Calculations on a copper tantalum telluride(111) slab (P-43m, no. 215) (outermost layer 3 Cu, subsurface 3 Te) with r²SCAN+rVV10 yield a work function of 5.54 eV.
Calculations on the (10-10) facet of murchisite (Cr5S6) (outermost layer Cr3S4, subsurface Cr4S4) with r²SCAN yield a work function of 4.72 eV.
Calculations on the (011) surface of Y2AlSi2 (Immm) (ending in YSi over Al) with r²SCAN yield a work function of 3.44 eV.
With r²SCAN, we obtain for a Pt2Pd2SeS3(001) slab (P-4m2, no. 115) (outermost layer Se, subsurface Pd) a work function of 4.81 eV.